{"formula": "Al,Ce-codoped t-Hf0.5Zr0.5O2 (P42/nmc) with 6.25% Al and 3.12% Ce on the cation sublattice and 1.56% of O sites vacant for charge compensation", "case": "stress-free, one quasi-random Zr15Hf14Al2CeO63 cell", "xc": "r²SCAN", "remark": "not checked against measurements; the tetragonal cell is distorted, and is tetragonal only on average", "min(a_pc, b_pc, c_pc) [Å]": 5.077, "intermediate pseudocubic lattice parameter [Å]": 5.094, "long-axis lattice parameter of the pseudocubic cell [Å]": 5.225}
{"formula": "RuAl", "sg": "Pm-3m", "case": "freestanding 3.01 nm thick membrane with (111) surface orientation, made, 35 atomic layers, both faces Al-terminated, 300 K, current along [10-1]", "xc": "PBEsol + non-self-consistent spin-orbit coupling on rescaled r2SCAN geometries", "remark": "not checked against measurements", "ballistic conductance divided by width (G_b/W) [G₀/nm]": 33.4, "specific ballistic conductance G_b/A [×10¹⁵ S/m²]": 0.862, "specific ballistic conductance (G/A) divided by its bulk value": 0.645, "fraction of bulk conductivity at the same constant scattering time": 0.406}